When CH2NH adsorbed on Al/Cu-terminated θ-CuAl2(101) is calculated with r2SCAN+rVV10//rev-vdW-DF2 (remark: the same calculation in rev-vdW-DF2 missed its lab check on binding energies), the harmonic Gibbs free energy of adsorption at 10 Pa and 200 °C is -0.52 eV, the harmonic Gibbs free energy of adsorption at 10 Pa and 300 °C is -0.25 eV and the harmonic Gibbs free energy of adsorption at 10 Pa and 400 °C is 0.02 eV. When AlCpI2 adsorbed on Al-terminated D023-ZrAl3(110) is calculated with RPBE//rev-vdW-DF2 (remark: the same calculation in rev-vdW-DF2 missed its lab check on binding energies; some starts fell apart, so it may be short-lived), the harmonic Gibbs free energy of adsorption at 10 Pa and 200 °C is 0.30 eV, the harmonic Gibbs free energy of adsorption at 10 Pa and 300 °C is 0.57 eV and the harmonic Gibbs free energy of adsorption at 10 Pa and 400 °C is 0.85 eV. When SiHCl3 adsorbed on the Rh(100) surface is calculated with rev-vdW-DF2 (remark: this method missed its lab check on binding energies; some starts fell apart, so it may be short-lived), the harmonic Gibbs free energy of adsorption at 10 Pa and 200 °C is 0.57 eV, the harmonic Gibbs free energy of adsorption at 10 Pa and 300 °C is 0.81 eV and the harmonic Gibbs free energy of adsorption at 10 Pa and 400 °C is 1.04 eV. We ran optB88-vdW//rev-vdW-DF2 on Al(CH3)F2(ads) on Ni2Al3(10-11) with Al termination (remark: the same calculation in rev-vdW-DF2 missed its lab check on binding energies) and found that its harmonic Gibbs free energy of adsorption at 10 Pa and 200 °C is -1.10 eV, its harmonic Gibbs free energy of adsorption at 10 Pa and 300 °C is -0.83 eV and its harmonic Gibbs free energy of adsorption at 10 Pa and 400 °C is -0.57 eV. When Ru(dmpd)2 adsorbed on Ru(10-11) (dmpd: 2,4-dimethylpentadienyl) is calculated with optB88-vdW//rev-vdW-DF2 (remark: the same calculation in rev-vdW-DF2 missed its lab check on binding energies), the harmonic Gibbs free energy of adsorption at 10 Pa and 200 °C is -0.52 eV, the harmonic Gibbs free energy of adsorption at 10 Pa and 300 °C is -0.24 eV and the harmonic Gibbs free energy of adsorption at 10 Pa and 400 °C is 0.04 eV. When CH3CHNCH3 adsorbed on Co/Si-terminated CoSi2(110) is calculated with RPBE//rev-vdW-DF2 (remark: the same calculation in rev-vdW-DF2 missed its lab check on binding energies), the harmonic Gibbs free energy of adsorption at 10 Pa and 200 °C is 0.77 eV, the harmonic Gibbs free energy of adsorption at 10 Pa and 300 °C is 1.05 eV and the harmonic Gibbs free energy of adsorption at 10 Pa and 400 °C is 1.32 eV. We ran r2SCAN+rVV10//rev-vdW-DF2 on adsorbed CH4 on Si/Ti-terminated Ti5Si3(0001) (remark: the same calculation in rev-vdW-DF2 missed its lab check on binding energies; run without spin, with rev-vdW-DF2's change with spin added; the program warned about an electronic state) and found that its harmonic Gibbs free energy of adsorption at 10 Pa and 200 °C is 0.66 eV, its harmonic Gibbs free energy of adsorption at 10 Pa and 300 °C is 0.85 eV and its harmonic Gibbs free energy of adsorption at 10 Pa and 400 °C is 1.03 eV.